Calculated properties

Task: estimate the transition-state theory on optB88-vdW//r2SCAN+rVV10 result for the reaction Ru(tmm)(CO)3 → Ru(CO)3* + tmm* (Ru(tmm)(CO)3 = tricarbonyl(trimethylenemethane)ruthenium) at a full inhibitor layer of butanoic acid (bound by nPrCOOH → C4H7O2* + ½ H2; 6.1 per nm²) on clean Cu(111) (supercell area 1.48 nm², p_gas = 10 Pa) (remark: not checked against measurements; a surface atom is drawn up, over an unknown barrier; from a constrained structure, not a true saddle; its electronic state is in doubt; the final products' energy is unknown; the inhibitors move aside, over an unknown barrier; with estimated vibrations).
Answer: base-10 logarithm of the per-site net rate in s⁻¹ at 150 °C, assuming no competing reactions -34.8, base-10 logarithm of the per-site net rate in s⁻¹ at 250 °C, assuming no competing reactions -28.2 and base-10 logarithm of the per-site net rate in s⁻¹ at 350 °C, assuming no competing reactions -23.7

Task: estimate the transition-state theory on rev-vdW-DF2//r2SCAN+rVV10 result for the reaction Ru(EtCp)2 → C14H17Ru* + H* (by C-H scission, on the surface's metal atoms; Ru(EtCp)2 = bis(ethylcyclopentadienyl)ruthenium) at a full inhibitor layer of benzaldehyde (bound by benzaldehyde → benzaldehyde*; 2.2 per nm²) on clean TiN(100) surface (supercell area 1.78 nm², p_gas = 10 Pa) (remark: not checked against measurements; assumes that the H is carried off; from a constrained structure, not a true saddle; its electronic state is in doubt; other bonds change too; with estimated vibrations).
Answer: base-10 logarithm of the per-site net rate in s⁻¹ at 150 °C, assuming no competing reactions -11.5, base-10 logarithm of the per-site net rate in s⁻¹ at 250 °C, assuming no competing reactions -9.5 and base-10 logarithm of the per-site net rate in s⁻¹ at 350 °C, assuming no competing reactions -8.1

Q: What does transition-state theory on ωB97M-V//r2SCAN+rVV10 give for the reaction [C6H5O]* + Ru(tmm)(CO)3 → [C6H5O]Ru(tmm)(CO)2* + CO (Ru(tmm)(CO)3 = tricarbonyl(trimethylenemethane)ruthenium) at a full inhibitor layer of phenol (bound by phenol + OH* → C6H5O* + H2O; 4.1 per nm²), less one molecule per cell, on OH-terminated amorphous SiO₂ (4.1 OH nm⁻²) (supercell area 1.45 nm², p_gas = 10 Pa) (remark: not checked against measurements; from a constrained structure, not a true saddle; one patch of a glass that a learned potential made; the slab has a lower form; with estimated vibrations)?
A: The base-10 logarithm of the per-site net rate in s⁻¹ at 150 °C, assuming no competing reactions is -20.6, the base-10 logarithm of the per-site net rate in s⁻¹ at 250 °C, assuming no competing reactions is -17.0 and the base-10 logarithm of the per-site net rate in s⁻¹ at 350 °C, assuming no competing reactions is -14.5.

Task: estimate the transition-state theory on r2SCAN+rVV10 result for the reaction [C4H10O3P]H* + MoF6 → [C4H10O3P]MoF5* + HF at a full inhibitor layer of butylphosphonic acid (bound by BuPO3H2 → PC4H10O3* + ½ H2; 5.4 per nm²) on bare W(110) (1.48 nm² cell, gas at 10 Pa) (remark: not checked against measurements; an unconfirmed saddle; each molecule is taken to wait as the bound ion; its electronic state is in doubt; the adsorbed precursor is ionized, so this holds only at about one per cell; the separated products may be too high; with estimated vibrations).
Answer: base-10 logarithm of the per-site net rate in s⁻¹ at 250 °C, assuming no competing reactions 2.3, base-10 logarithm of the per-site net rate in s⁻¹ at 400 °C, assuming no competing reactions 4.0 and base-10 logarithm of the per-site net rate in s⁻¹ at 550 °C, assuming no competing reactions 4.1

Task: estimate the transition-state theory on optB88-vdW//r2SCAN+rVV10 result for the reaction O-H* + Hf(OiPr)4 → O-Hf(OiPr)3* + iPrOH (Hf(OiPr)4 = tetraisopropoxohafnium) at a full inhibitor layer of bis(dimethylamino)dimethylsilane (bound by SiMe2(NMe2)2 + H* → SiC4H12N* + C2H7N; 1.7 per nm²), less one molecule per cell, on OH-terminated amorphous HfO₂ (6.7 OH nm⁻²) (supercell area 1.19 nm², p_gas = 10 Pa) (remark: not checked against measurements; crowded by its periodic images; one patch of a glass that a learned potential made; with estimated vibrations).
Answer: base-10 logarithm of the per-site net rate in s⁻¹ at 150 °C, assuming no competing reactions 4.1, base-10 logarithm of the per-site net rate in s⁻¹ at 250 °C, assuming no competing reactions 4.1 and base-10 logarithm of the per-site net rate in s⁻¹ at 350 °C, assuming no competing reactions 4.0

Q: What does transition-state theory on rev-vdW-DF2//r2SCAN+rVV10 give for the reaction Hf(NMe2)4 → Hf(NMe2)3* + NMe2* (Hf(NMe2)4 = tetrakis(dimethylamido)hafnium) at a full inhibitor layer of aniline (bound by aniline → C6H6N* + ½ H2; 3.3 per nm²) on clean Ru(101̄0) (supercell area 0.92 nm², p_gas = 10 Pa) (remark: not checked against measurements; crowded by its periodic images; its electronic state is in doubt; r2SCAN+rVV10's magnetism here may be an artefact; the inhibitors move aside, over an unknown barrier; the product can fall back, so it assumes a further step that takes 1 s; with estimated vibrations)?
A: The base-10 logarithm of the per-site net rate in s⁻¹ at 150 °C, assuming no competing reactions is -36.5, the base-10 logarithm of the per-site net rate in s⁻¹ at 250 °C, assuming no competing reactions is -33.4 and the base-10 logarithm of the per-site net rate in s⁻¹ at 350 °C, assuming no competing reactions is -31.2.